At the rev-vdW-DF2 level, Li [Im-3m] (+1.2% uniaxial strain along [001]) shows an electronic DOS in a window of about ±0.2 eV centered on the Fermi energy of 0.484 states/eV per atom, an average v_F of 8.300 10⁵ m/s, a strain energy per atom of -0.031 meV/atom and a σ (uniaxial, tension positive) of -0.047 GPa.

At the HISS+SOC level, LaThN2I [P21/m] (remark: without LO-TO splitting) shows a highest Γ-point phonon frequency of 631 cm⁻¹.

According to hybrid DFT (HSE06), cubic Fr2MoCuI6 [No. 225] (remark: not the ground state) has a calculated density of 5.851 g/cm^3, a mean nearest-neighbour distance of 3.099 angstrom, a lattice parameter along the a axis of 11.58 angstrom and a mean distance d_avg of the 6 nearest atoms from the Cu site of 2.954 angstrom.

According to hybrid DFT (HSE06), TaSnSe2 [P-6m2] (remark: without LO-TO splitting) has a highest Γ-point phonon frequency of 289 cm⁻¹.

According to r²SCAN+D3(BJ), chalcopyrite lithium indium telluride (+0.8% biaxial strain in the (110) plane) has an average volume per atom of 32.9 Å³ per atom.

According to r²SCAN+D3(BJ), monoclinic Au4H4SeS3 [No. 8] has an average ε_∞ of 6.013 and a directionally averaged long-wavelength refractive index of 2.452.

According to hybrid DFT (HSE06), delafossite PdCoO2 [R-3m] (at 7.5 GPa) has an electronic DOS in a window of about ±0.2 eV centered on the Fermi energy of 0.075 states/eV per atom.

According to TPSS, tetragonal In3Ga2Al2N7 [No. 119] has a calculated minimum direct band gap of 0.729 eV.

According to DFT (r2SCAN), rhombohedral NaZnSH [No. 166] (on the lattice of NaZnSeH) has a mean nearest-neighbour distance of 2.107 angstrom and a mean distance d_avg of the 3 nearest atoms from the S site of 2.437 angstrom.

According to DFT (r2SCAN), monoclinic KAgO2 [No. 15] has an average volume per atom of 19.7 Å³ per atom.

According to QSGW, trigonal AlSiP [No. 156] (-3% biaxial strain in the (0001) plane) has a calculated minimum direct band gap of 3.028 eV.

According to PET-OMat-S (machine-learned potential), cubic CrCu3 [No. 221] has an isotropic shear modulus μ (Hill approximation) of 38.05 GPa, a VRH-averaged elastic modulus E of 102.0 GPa, a highest Γ-point phonon frequency of the simulation cell of 266.7 cm⁻¹ and a ν (Hill average) of 0.340.

At the DFT (r2SCAN) level, trigonal Rh2Ga2Ge [No. 164] shows an average volume per atom of 15.5 Å³ per atom.

According to hybrid DFT (HSE06), tetragonal ScNbGa [No. 129] has an E_form of -0.51 eV/atom.

At the mBEEF level, orthorhombic CsH2SI [No. 51] shows an effective mass of electrons of 0.51 m_0.

According to GW (G₀W₀@HSE06), orthorhombic LiO2Cl [No. 63] has a calculated bandgap energy of 7.23 eV.

At the DFT (PBEsol) level, monoclinic Zn4S2SeTe [No. 6] (+0.8% uniaxial strain along [100]) shows a lowest zone-center optical phonon frequency (negative if imaginary) of 46.54 cm⁻¹.

According to DFT (r2SCAN), Ge2Si [I41/amd] (-1% biaxial strain in the (110) plane) has a calculated minimum direct band gap of 0.618 eV.

At the r²SCAN+rVV10 level, tetragonal K2TlInCl8 [No. 82] shows a mixing enthalpy with respect to I41/a KTlCl4 and I41/a KInCl4 of 0.342 meV/atom.

According to GAM, Heusler HfNi2Sn has an electronic DOS in a window of about ±0.2 eV centered on the Fermi energy of 0.513 states/eV per atom, an average v_F of 3.669 10⁵ m/s, a Drude ħω_p (rms average over x, y and z) of 3.655 eV and a product of resistivity and electron mean free path, averaged over directions of 15.56 10⁻¹⁶ Ω m².

At the DFT (PBEsol) level, InB2AsSb2 [P3m1] shows a calculated bandgap energy of 0.00 eV.

At the PET-OMat-S+D3(BJ) (machine-learned potential) level, KBiSTe [R3m] shows a lowest zone-center optical phonon frequency (negative if imaginary) of 72.60 cm⁻¹, a κ_l,avg (300 K) of 1.669 W/(m·K), a lattice thermal conductivity perpendicular to the c axis at room temperature of 1.873 W/(m·K), a κ_L along the c axis at room temperature of 1.263 W/(m·K) and a Tr(κ_L)/3 at room temperature with zero isotopic mass variance of 1.675 W/(m·K).

At the hybrid DFT (HSE06) level, rhombohedral GaAlPAs [No. 160] (-2% uniaxial strain along [0001]) shows a lowest zone-center optical phonon frequency (negative if imaginary) of 77.23 cm⁻¹.

At the MS-B86bl level, cubic ordered Zn0.75Cd0.25 [No. 221] shows an average volume per atom of 16.6 Å³ per atom.